diamond cubic Si [Fd-3m], B on Si's site next to interstitial C, charge +1, C3v symmetry / HSE06 at r2SCAN's lattice (remark: the structure may be metastable in r2SCAN) / B-C bond distance at the defect in the 64-site cell with one k-point: 1.419 Å